DFT results

## Mg7ZrAu8 (space group No. 221)
r²SCAN results
density: 10.63 g/cc
cohesive energy per atom: 3.41 eV/atom
DOS(EF): 0.38 per eV per atom

## CaNiGa2 (space group Cmcm)
PBE results
density: 5.37 g/cc
E_compound − E_competing phases: -7 meV per atom
cohesive energy per atom: 3.48 eV/atom
DOS(EF): 0.49 per eV per atom

## SrLaCu2O6 (space group No. 123)
r²SCAN results
density: 6.63 g/cc
cohesive energy per atom: 4.98 eV/atom
DOS(EF): 0.218 per eV per atom

## LiMgIn2P3 (space group I-4m2)
r²SCAN results
density: 3.74 g/cc
E_compound − E_competing phases: 60 meV per atom
cohesive energy per atom: 3.15 eV/atom